First-principles data

We ran DFT (r2SCAN) on LiEuTeH in P4/nmm and found that its energy of formation is -1.22 eV/atom.

We ran MACE-MPA-0 (machine-learned potential) on SnGeSeTe in R3m and found that its energy of formation is -0.27 eV/atom.

We ran DFT (r2SCAN) on Zn₂Au₂YMg in P-3m1 and found that its energy of formation is -0.62 eV/atom.

We ran DFT (r2SCAN) on Mg4La6GaSn in Cmmm (2 + 2 superlattice) and found that its energy of formation is -0.35 eV/atom.

When PdIrLaSb₂ in P4/nmm is calculated with LAK (remark: doubtful: it includes the strain energy of another functional's geometry), the energy of formation is -0.87 eV/atom.

We ran DFT (r2SCAN) on MgSrBa₂Se₂S₂ in Pm (3 + 3 superlattice) and found that its energy of formation is -2.08 eV/atom.

We ran PET-OMat-S (machine-learned potential) on ZnCdS₂ in R3m and found that its energy of formation is -0.70 eV/atom.

When AuPd₂Ni₂ in Pmmm (1 + 1 superlattice) is calculated with DFT-PBEsol, the energy of formation is 0.05 eV/atom.

When Ba₂Sr₂SbBiO in I4mm (1 + 1 superlattice) is calculated with MACE-MPA-0 (machine-learned potential), the energy of formation is -1.47 eV/atom.

We ran PET-OMat-S (machine-learned potential) on LaScZr2P4 in P21/m (2 + 2 superlattice) and found that its energy of formation is -1.43 eV/atom.

When PbTiS3 in Pm-3m is calculated with TM (remark: doubtful: it includes the strain energy of another functional's geometry), the energy of formation is -0.89 eV/atom.

When PbInPt₁₀ in Pmmm is calculated with MACE-MPA-0 (machine-learned potential), the energy of formation is -0.13 eV/atom.

We ran hybrid DFT (HSE06) on Al₂Co₂Sc in I4/mmm (remark: doubtful: it includes the strain energy of another functional's geometry) and found that its energy of formation is -0.16 eV/atom.

We ran MACE-MPA-0 (machine-learned potential) on Rh2BiSbS2 in P21 (2 + 2 superlattice) and found that its energy of formation is -0.49 eV/atom.

We ran DFT (LDA) on an ultrathin sheet of Sb₂S₂Te (remark: doubtful: it includes the strain energy of another functional's geometry) and found that its energy of formation is -0.16 eV/atom.

When NiCoPt₄ in P4/mmm (1 + 1 superlattice) is calculated with DFT (r2SCAN), the energy of formation is -0.14 eV/atom.